| formula | space group | functional | result |
|---|---|---|---|
| Al2TeO6 | Pnnm, No. 58 | DFT-r2SCAN | hole effective mass along the c axis 1.1 m_0; m*h,a 2.2 m_0; mh* (∥ b) 3.7 m_0 |
| KOH | P21/c | DFT-HSE06 | theoretical minimum direct energy gap 5.62 eV; theoretical electronic band gap Eg with SOC included 5.60 eV |
| C20H15I2NO | P-1, No. 2 | r2SCAN+rVV10 | formation energy per atom 0.0 eV/atom |
| LaAuGe | P63mc | DFT-r2SCAN | ρλ product along the least favorable axis 182 ×10⁻¹⁶ Ω m² |
| Mg3Pt12Ge | P4/mmm, No. 123 | DFT-r2SCAN | real part of the relative permittivity at 633 nm -2.4; imaginary part of the dielectric constant at a wavelength of 633 nm 38 |
| CsHg2MnCl8 | P-1, No. 2 | r2SCAN+U+rVV10 | Mn–Cl nearest-neighbor distance 2.27 angstrom; Hg–Cl nearest-neighbor distance 2.33 angstrom; Cs–Cl nearest-neighbor distance 3.38 angstrom |
| SrY5S6 | C2/m, No. 12 | DFT-r2SCAN | ρλ product along the least favorable axis 18.1 ×10⁻¹⁶ Ω m² |
| Ti3Fe2Ag | P4/mmm, No. 123 | DFT-r2SCAN | mean Ti Bader volume 10.7 Å³; mean Fe Bader volume 17.1 Å³; mean Ag Bader volume 21.7 Å³ |